[r²SCAN] ScRh₃O₆ (C2/m): net magnetic moment μ = 0.00 μB per atom
[r²SCAN] Sr4NiAu (Pmc21): net magnetic moment μ = 0.00 μB per atom
[r²SCAN] Ba₂TaO₄ (I4/mmm): net magnetic moment μ = 0.00 μB per atom
[r²SCAN] CaPdSi₃ (Cmm2): net magnetic moment μ = 0.00 μB per atom